Computed values

When a Cl interstitial defect (Clᵢ) in Si (charge 0, spin 1/2, about C2 symmetry, nucleus: Si with 4 Si at 2.30 to 2.38 Å, 2.37 Å from the atom with the most spin, mean of 2 alike) is calculated with PBEsol on HSE06 geometries (remark: the cell is far too small for this state; sensitive to the k-mesh; the isotropic part lacks core polarization), the isotropic ²⁹Si hyperfine coupling a is -14.7 MHz and the axial ²⁹Si hyperfine coupling b (A∥ = a + 2b) is -1.06 MHz.

We ran HSE06 on the As–F complex (As_Si–F_C) in 4H-SiC (4H polytype, charge +1, spin 1/2, on the hexagonal site of Si and the quasi-cubic site of C, about C1 symmetry, nucleus: Si with 4 C at 1.88 to 1.89 Å, 2.94 Å from the atom with the most spin) (remark: the isotropic part lacks core polarization) and found that its isotropic ²⁹Si hyperfine coupling a is -38.9 MHz and its axial ²⁹Si hyperfine coupling b (A∥ = a + 2b) is -2.12 MHz.